Computed values

bare Ru(10-10) versus amorphous SiO2 with 4.1 OH per nm², initial uptake of RuO4 with no inhibitor, precursor at 10 Pa | transition-state theory on optB88-vdW//r2SCAN+rVV10 (no better than guessing on published processes) (remark: r2SCAN+rVV10 missed its lab check on sticking probabilities; first steps on ideal surfaces, not a film's selectivity; one patch of a glass that a learned potential made; the limits are for a further step that takes 1 s or no time; the slab has a lower form; this approach missed its lab check on selectivity; uptake on Ru(10-10) may be too high) | lower bound on log10(r_uptake on Ru(101̄0) / r_uptake on SiO₂) at 150 °C: 10.1 | lower bound on log10(r_uptake on Ru(101̄0) / r_uptake on SiO₂) at 250 °C: 9.0 | lower bound on log10(r_uptake on Ru(101̄0) / r_uptake on SiO₂) at 350 °C: 8.2 | log10(uptake rate on Ru(101̄0) / uptake rate on SiO₂) at 150 °C, upper limit: 22.2 | log10(uptake rate on Ru(101̄0) / uptake rate on SiO₂) at 250 °C, upper limit: 21.1 | log10(uptake rate on Ru(101̄0) / uptake rate on SiO₂) at 350 °C, upper limit: 20.3